First-principles data

amorphous SiO2 with 4.1 OH/nm², band of the torsion of OH bonded to Si (the higher in wavenumber of 2 such; one mode per cell) at the reacting site after the step O-H* + HfCl4 → O-HfCl3* + HCl, cell covering 1.5 square nanometres by r2SCAN+rVV10 (remark: not checked against measurements; one small patch, and a learned potential made the glass; the product may have lower forms; less sure, as it couples to atoms that were held) -> I_IR per cell (E ⊥ surface) 18 km/mol
Si(001)-(2×1):H surface (termination intact outside the sites involved), band of the antisymmetric Si-H stretch of SiH3 bonded to Ge (2 modes per cell) at the reacting site after the step SiH3CH3(g) → SiH3* + CH3* (at neighbouring atoms of two dimers in one row (bare Ge and bare Ge)), cell covering 2.4 square nanometres by PBEsol (remark: not checked against measurements; the product may have lower forms; rough, from few k-points) -> per-cell infrared absorption intensity summed over x and y in the surface plane 190 km/mol